| Crystal | Case | Method | Remark | Result |
|---|---|---|---|---|
| polar Pca2₁ Hf0.5Zr0.5O2 containing Ca on 6.25% of cation sites together with compensating O-site vacancies on 3.12% of O sites | (111) film, biaxial strain ε = +2%, one quasi-random cation arrangement in a Hf15Zr15Ca2O62 cell | DFT-r2SCAN | not checked against measurements | mean static permittivity (at fixed strain) 27.0; static permittivity normal to the film (at fixed strain) 26.7; mean optical permittivity 4.72; static permittivity along the long axis a (at fixed strain) 22.3; static permittivity along b (at fixed strain) 27.8; static permittivity along the polar axis c (at fixed strain) 31.0 |
| monoclinic P21/c Hf0.5Zr0.5O2 doped with 6.25% Ce on the cation sites | +2% biaxial strain relative to the polar phase's (111) plane, lowest-energy orientation for this phase, one Hf15Zr15Ce2O64 SQS cell | r2SCAN+rVV10 | not checked against measurements | mean static permittivity (at fixed strain) 20.9; static permittivity normal to the film (at fixed strain, with its long axis at about 55° to the film's normal, its twofold axis at about 55° to the film's normal and the normal within its obtuse angle) 21.7; mean optical permittivity 5.01; lowest principal static permittivity (at fixed strain) 18.0; middle principal static permittivity (at fixed strain) 21.8; highest principal static permittivity (at fixed strain) 22.9 |
| Si-doped o-HfO2 (Pca2₁) at 12.5% of the cation sites, with the dopants layered in successive adjacent cation planes perpendicular to a | relaxed lattice, Hf28Si4O64 simulation cell | DFT-HSE06 | - | mean static permittivity (at fixed strain) 22.0; static permittivity along the long axis a (at fixed strain) 17.9; static permittivity along b (at fixed strain) 23.0; static permittivity along the polar axis c (at fixed strain) 25.1 |
| BaZrO3 with the perovskite structure | (001) film at +2% biaxial strain, space group Fmmm, pseudocubic axes a ≤ b, single domain at 0 K and fixed strain | DFT (LDA) | not checked against measurements; its symmetry isn't settled | mean static permittivity 75.0; static permittivity normal to the film 41.3; static permittivity along a 76.1; static permittivity along b 107; static permittivity along c 41.3 |
| monoclinic (P21/c) Hf0.5Zr0.5O2 with Gd on 6.25% of the cation sites and compensating vacancies on 1.56% of the O sites | clamped to the polar phase's (001) plane at -2% biaxial strain, in its own lowest orientation, one quasi-random Hf15Zr15Gd2O63 cell | DFT-r2SCAN | not checked against measurements | mean static permittivity (at fixed strain) 17.8; static permittivity normal to the film (at fixed strain, with its long axis along the film's normal and its twofold axis in the film's plane) 15.6; mean optical permittivity 4.66; lowest principal static permittivity (at fixed strain) 15.2; middle principal static permittivity (at fixed strain) 18.7; highest principal static permittivity (at fixed strain) 19.4 |
| tetragonal (P42/nmc) Hf0.5Zr0.5O2 with Sc on 6.25% of the cation sites and compensating vacancies on 1.56% of the O sites | clamped to the polar phase's (111) plane at -3% biaxial strain, in its own lowest orientation, one quasi-random Hf15Zr15Sc2O63 cell | r2SCAN+rVV10 | this method missed its lab check; the tetragonal cell is distorted, and is tetragonal only on average | mean static permittivity (at fixed strain) 21.4; static permittivity normal to the film (at fixed strain, with its fourfold axis at about 55° to the film's normal) 18.1; lowest principal static permittivity (at fixed strain) 16.4; middle principal static permittivity (at fixed strain) 20.9; highest principal static permittivity (at fixed strain) 26.9 |
| Ca/W co-substituted Pca2₁ Hf0.5Zr0.5O2 (Ca on 6.25% of cation sites, W on 6.25% of cation sites) | zero pressure, one Hf14Zr14Ca2W2O64 SQS | DFT-HSE06 | - | mean static permittivity (at fixed strain) 24.6; static permittivity along the long axis a (at fixed strain) 20.7; static permittivity along b (at fixed strain) 27.0; static permittivity along the polar axis c (at fixed strain) 26.1 |
| Al/W co-substituted Pca2₁ Hf0.5Zr0.5O2 (Al on 6.25% of cation sites, W on 3.12% of cation sites) | zero pressure, one Zr15Hf14Al2WO64 SQS | DFT-r2SCAN | - | mean static permittivity (at fixed strain) 26.2; static permittivity along the long axis a (at fixed strain) 20.1; static permittivity along b (at fixed strain) 29.0; static permittivity along the polar axis c (at fixed strain) 29.7 |
| polar Pca2₁ HfO2 containing Yb on 12.5% of cation sites together with compensating O-site vacancies on 3.12% of O sites | zero pressure, one Hf28Yb4O62 SQS | DFT (LDA) | - | mean static permittivity (at fixed strain) 22.7; static permittivity along the long axis a (at fixed strain) 19.5; static permittivity along b (at fixed strain) 22.8; static permittivity along the polar axis c (at fixed strain) 25.6 |
| anatase-phase TiO2 | (001)-oriented film under -3% biaxial strain, space group I41/amd, axes of the ideal anatase cell with a ≤ b, single domain, 0 K, constant strain | r2SCAN+rVV10 with PBEsol's Born charges and ε∞ | this method missed its lab check | mean static permittivity 32.1; static permittivity normal to the film 26.7; static permittivity along a 34.8; static permittivity along b 34.8; static permittivity along c 26.7 |
| tetragonal (P42/nmc) Hf0.5Zr0.5O2 with Be on 3.12% of the cation sites and compensating vacancies on 1.56% of the O sites | clamped to the polar phase's (111) plane at +2% biaxial strain, in its own lowest orientation, one quasi-random Zr16Hf15BeO63 cell | DFT (LDA) | the same calculation in r2SCAN+rVV10 missed its lab check; the tetragonal cell is distorted, and is tetragonal only on average | mean static permittivity (at fixed strain) 27.5; static permittivity normal to the film (at fixed strain, with its fourfold axis at about 55° to the film's normal) 24.6; lowest principal static permittivity (at fixed strain) 21.7; middle principal static permittivity (at fixed strain) 28.3; highest principal static permittivity (at fixed strain) 32.5 |
| P21/c-phase Hf0.5Zr0.5O2 with 6.25% of the cation sites taken by V and 3.12% of the anion sites taken by N | zero pressure, one Hf15Zr15V2O62N2 SQS | DFT-HSE06 | - | mean static permittivity (at fixed strain) 19.0; lowest principal static permittivity (at fixed strain) 16.6; middle principal static permittivity (at fixed strain) 20.1; highest principal static permittivity (at fixed strain) 20.3 |
| Al-doped tetragonal (P42/nmc) ZrO2 with Al on 6.25% of cation sites and compensating vacancies on 1.56% of O sites | zero pressure, one Zr30Al2O63 SQS | DFT-PBEsol | the same calculation in r2SCAN+rVV10 missed its lab check | mean static permittivity (at fixed strain) 44.3; lowest principal static permittivity (at fixed strain) 20.7; middle principal static permittivity (at fixed strain) 47.9; highest principal static permittivity (at fixed strain) 64.4 |
| Si:Hf0.5Zr0.5O2, tetragonal P42/nmc, 6.25% cation-site substitution with 3.12% O-site vacancies that are not charge-compensated | zero pressure, one Hf15Zr15Si2O62 SQS | DFT-PBEsol | the same calculation in r2SCAN+rVV10 missed its lab check; the tetragonal cell is distorted, and is tetragonal only on average | mean static permittivity (at fixed strain) 36.0; lowest principal static permittivity (at fixed strain) 20.1; middle principal static permittivity (at fixed strain) 36.9; highest principal static permittivity (at fixed strain) 51.2 |
| Mg-substituted m-phase ZrO2 (P21/c) with a Mg cation fraction of 3.12% and a compensating O-vacancy fraction of 1.56% | +3% biaxial strain relative to the polar phase's (111) plane, lowest-energy orientation for this phase, one Zr31MgO63 SQS cell | r2SCAN+rVV10 | not checked against measurements | mean static permittivity (at fixed strain) 21.0; static permittivity normal to the film (at fixed strain, with its long axis at about 55° to the film's normal, its twofold axis at about 55° to the film's normal and the normal within its obtuse angle) 20.8; mean optical permittivity 4.92; lowest principal static permittivity (at fixed strain) 17.6; middle principal static permittivity (at fixed strain) 21.7; highest principal static permittivity (at fixed strain) 23.6 |
| Gd-substituted m-phase HfO2 (P21/c) with a Gd cation fraction of 6.25% and a compensating O-vacancy fraction of 1.56% | 0% biaxial strain relative to the polar phase's (111) plane, lowest-energy orientation for this phase, one Hf30Gd2O63 SQS cell | r2SCAN+rVV10 | not checked against measurements; the monoclinic phase is strongly distorted | mean static permittivity (at fixed strain) 25.1; static permittivity normal to the film (at fixed strain, with its long axis at about 55° to the film's normal, its twofold axis at about 55° to the film's normal and the normal within its acute angle) 22.6; mean optical permittivity 4.52; lowest principal static permittivity (at fixed strain) 16.2; middle principal static permittivity (at fixed strain) 22.8; highest principal static permittivity (at fixed strain) 36.2 |
| yttrium–cerium co-doped tetragonal Hf0.5Zr0.5O2 (P42/nmc), on 12.5% and 6.25% of cation sites respectively, with 3.12% of O sites vacant as compensation | zero pressure, one Hf13Zr13Y4Ce2O62 SQS | DFT-HSE06 | the same calculation in r2SCAN+rVV10 missed its lab check; the tetragonal cell is distorted, and is tetragonal only on average; nearer to cubic than to tetragonal | mean static permittivity (at fixed strain) 27.3; lowest principal static permittivity (at fixed strain) 26.0; middle principal static permittivity (at fixed strain) 27.2; highest principal static permittivity (at fixed strain) 28.7 |
| Be-substituted m-phase Hf0.5Zr0.5O2 (P21/c) with a Be cation fraction of 3.12% and a compensating O-vacancy fraction of 1.56% | zero pressure, one Zr16Hf15BeO63 SQS | DFT (LDA) | - | mean static permittivity (at fixed strain) 18.1; lowest principal static permittivity (at fixed strain) 14.9; middle principal static permittivity (at fixed strain) 19.1; highest principal static permittivity (at fixed strain) 20.2 |
| polar orthorhombic (Pca21) Hf0.5Zr0.5O2 with Ba on 3.12% of the cation sites and compensating vacancies on 1.56% of the O sites | (001) film at +2% biaxial strain, one quasi-random Zr16Hf15BaO63 cell | DFT-r2SCAN | not checked against measurements | mean static permittivity (at fixed strain) 27.4; static permittivity normal to the film (at fixed strain) 28.9; mean optical permittivity 4.82; static permittivity along the long axis a (at fixed strain) 22.3; static permittivity along b (at fixed strain) 31.0; static permittivity along the polar axis c (at fixed strain) 28.9 |
| polar orthorhombic (Pca21) ZrO2 with Sc on 3.12% of the cation sites and F on 1.56% of the anion sites | zero pressure, one Zr31ScO63F SQS | r2SCAN+rVV10 | - | mean static permittivity (at fixed strain) 24.6; static permittivity along the long axis a (at fixed strain) 21.1; static permittivity along b (at fixed strain) 26.2; static permittivity along the polar axis c (at fixed strain) 26.4 |
| Sr-substituted m-phase ZrO2 (P21/c) with a Sr cation fraction of 6.25% and a compensating O-vacancy fraction of 3.12% | -2% biaxial strain relative to the polar phase's (001) plane, lowest-energy orientation for this phase, one Zr30Sr2O62 SQS cell | r2SCAN+rVV10 | not checked against measurements | mean static permittivity (at fixed strain) 20.2; static permittivity normal to the film (at fixed strain, with its long axis along the film's normal and its twofold axis in the film's plane) 17.2; mean optical permittivity 4.78; lowest principal static permittivity (at fixed strain) 17.2; middle principal static permittivity (at fixed strain) 20.2; highest principal static permittivity (at fixed strain) 23.1 |
| Gd-Nb co-doped m-ZrO2 (P21/c), 12.5 cat% Gd and 12.5 cat% Nb | zero pressure, one Zr24Gd4Nb4O64 SQS | DFT-PBEsol | - | mean static permittivity (at fixed strain) 22.5; lowest principal static permittivity (at fixed strain) 17.8; middle principal static permittivity (at fixed strain) 23.6; highest principal static permittivity (at fixed strain) 26.1 |
| La-doped tetragonal (P42/nmc) Hf0.75Zr0.25O2 with La on 12.5% of cation sites and compensating vacancies on 3.12% of O sites | zero pressure, one Hf21Zr7La4O62 SQS | DFT (LDA) | the same calculation in r2SCAN+rVV10 missed its lab check; the tetragonal cell is distorted, and is tetragonal only on average; nearer to cubic than to tetragonal | mean static permittivity (at fixed strain) 30.5; lowest principal static permittivity (at fixed strain) 27.1; middle principal static permittivity (at fixed strain) 29.0; highest principal static permittivity (at fixed strain) 35.6 |
| polar orthorhombic Pca21 phase of ZrO2 in which yttrium replaces 6.25% of the cations, filling consecutive cation planes normal to c one at a time, and 1.56% of the oxygen atoms are removed for charge balance | relaxed lattice, Zr30Y2O63 simulation cell | DFT-PBEsol | - | mean static permittivity (at fixed strain) 29.7; mean optical permittivity 5.42; static permittivity along the long axis a (at fixed strain) 23.0; static permittivity along b (at fixed strain) 30.8; static permittivity along the polar axis c (at fixed strain) 35.4 |